α-cristobalite SiO2(101) with 4.9 single Si-OH groups per nm², reaction O-Ni(C5H5)* + NH3 → O-Ni(NH2)* + CpH (co-reactant's ligand exchange; following O-H* + NiCp2 → O-Ni(C5H5)* + CpH; the grafted Ni is bonded to one O of the surface), in-plane supercell area 1.63 nm²
functional: rev-vdW-DF2//r2SCAN+rVV10
remark: r2SCAN+rVV10 missed its lab check on barriers
activation barrier (from the adsorbed state): 2.15 eV
transition-state energy (relative to the separated reactants): 1.26 eV
reverse barrier (from the adsorbed products): 0.70 eV
overall barrier (largest rise from any state to a later one, desorption included): 2.31 eV